DFT results

hybrid DFT (HSE06) predicts that Ru on C's site in C (Fd-3m) (charge +1, spin 1/2, about D2d symmetry, nucleus: C with 4 C at 1.53 to 1.55 Å, 3.92 Å from the atom with the most spin, mean of 4 alike) has a principal ¹³C hyperfine value (smallest in size) of 2.85 MHz, a principal ¹³C hyperfine value (middle in size) of 2.98 MHz, a principal ¹³C hyperfine value (largest in size) of 6.13 MHz and a core-polarization part of the isotropic ¹³C hyperfine coupling of -0.72 MHz.

hybrid DFT (HSE06) gives F$_{\mathrm{i}}$–Cl$_{\mathrm{C}}$ in 4H-carborundum (4H polytype, charge -1, spin 1/2, on the hexagonal site of C, about C1 symmetry, nucleus: C with 4 Si at 1.87 to 1.89 Å, 4.39 Å from the atom with the most spin) a principal ¹³C hyperfine value (smallest in size) of 18.5 MHz, a principal ¹³C hyperfine value (middle in size) of 18.7 MHz, a principal ¹³C hyperfine value (largest in size) of 23.4 MHz and a core-polarization part of the isotropic ¹³C hyperfine coupling of -1.19 MHz.